Computed values

crystal & symmetry & system & functional & remark & trap level E$_{t}$ − E$_{v}$ (+/0) [eV] & trap depth E$_{c}$ − E$_{t}$ (+/0) [eV] \\
\hline
orthorhombic Mg$_{2}$SnGeN$_{4}$ & Pmn2$_{1}$ & neodymium atom occupying a magnesium lattice site & r²SCAN with HSE06 band edges & 4f levels left out & 2.70 & 0.03 \\